| compound | symmetry | system | functional | remark | result |
|---|---|---|---|---|---|
| SrCuInS3 | Cmcm, orthorhombic | -0.5% uniaxial deformation along [001] | DFT (r2SCAN) | - | volume 20.8 Å3/atom |
| Co2O3 | Ia-3, cubic | - | DFT (LDA) | - | formation energy -1.37 eV/atom |
| O3-NaTiO2 | - | - | DFT (r2SCAN) | - | near-Fermi-level density of states (DOS, window half-width ≈ 0.2 eV) 0.524 states/eV per atom; average electron speed at the Fermi level 2.988 10⁵ m/s |
| C18H18Br2N2O2 | P-1, triclinic | under an applied pressure of 1 GPa | sX-LDA | doubtful | electron effective mass 1.84 mₑ |
| Sc6Se5 | C2/m, monoclinic | - | DFT (r2SCAN) | - | formation energy -1.63 eV/atom |
| RbAgRuCl6 | P312 | - | DFT (r2SCAN) | doubtful: the gap is so narrow that the bands may be crossed or inverted | theoretical energy gap 0.05 eV |
| Pd2Au8InSn | P-1 | -1.5% biaxial strain in the (001) plane | DFT (r2SCAN) | - | distance from Sn to its farthest first-shell neighbor 3.080 Å; out-of-plane strain normal to (001) 2.430 % |
| EuTaS4 | C2/c | - | SevenNet-0 (machine-learned potential) | - | formation energy -1.21 eV/atom |
| Si7Ge2Sn5 | R3m, rhombohedral | under an applied pressure of 1 GPa | DFT (r2SCAN) | - | volumetric strain -1.430 % |
| Ag4PbBi | F-43m, cubic | - | hybrid DFT (HSE06) | - | theoretical energy gap 0.00 eV |
| Ti2Co3NiAl10 | Amm2 | -1.6% uniaxial strain along [010] | hybrid DFT (HSE06) | - | theoretical energy gap 0.00 eV |
| Ca3RhO6 | Fm-3m, cubic | - | AM05 | - | formation energy -1.79 eV/atom |
| ScRh4Ga3 | R-3m, rhombohedral | - | r2SCAN+SOC | - | near-Fermi-level density of states (DOS, window half-width ≈ 0.2 eV) 0.287 states/eV per atom |
| SrZnGe2O6 | R-3, rhombohedral | - | DFT (PBEsol) | - | theoretical energy gap 2.94 eV |
| HfTiSnS6 | R-3, rhombohedral | +1.5% uniaxial deformation along [11-20] | rev-vdW-DF2 | - | volume 21.8 Å3/atom |
| FeNi2S4 | C2/m, monoclinic | - | hybrid DFT (HSE06) | doubtful | near-Fermi-level density of states (DOS, window half-width ≈ 0.2 eV) 0.210 states/eV per atom; spin polarization ratio near the Fermi energy 85.66 %; largest on-site spin moment 1.191 μB |